Simulation summary

With DFT-PBE, we obtain for Ta3Nb4B5C3 (Imm2) a calculated band gap of 0.0 eV.